Calculated properties

O-vacancy defect near the interface of an amorphous HfO2 film on amorphous In2O3, 0.6 Å into the amorphous In2O3 from interface 1, at a site bonded to 1 Hf + 2 In
functional: TASK
remark: one site in one model; the glass itself may hold the carrier; a lower state of another sort isn't counted; a lower structure may be missing; the same calculation in HSE06 missed its lab check
transition level above valence band of amorphous In2O3 (+2/0): 1.64 eV